First-principles data

Q: What does r2SCAN ΔSCF on r2SCAN+rVV10 geometries give for a surface Hf atom (bonded to 6 O, and to N of the adsorbate; 1.5 Å below the adsorbate-free surface's top heavy atom) beside the adsorbed product of the step O-H* + O-Hf(NMe2)3* → (O)2Hf(NMe2)2* + HNMe2 (earlier: Hf(NMe2)4 binds at O-H and loses NMe2 as HNMe2) on hydroxylated monoclinic HfO₂ (1̄11) facet with 2.3 terminal OH and 2.3 μ-OH groups per nm² (coverage 0.76 per nm²) (remark: its lab check passed, but had no case like this; the product may have lower forms; less sure for a transition metal in a compound)?
A: The XPS chemical shift of Hf 4f7/2 from the substrate component is -0.07 eV, the Hf 4f7/2 CLS in the initial-state approximation, relative to the substrate peak is -0.06 eV and the ΔBE_final(Hf 4f7/2) vs. substrate peak is -0.01 eV.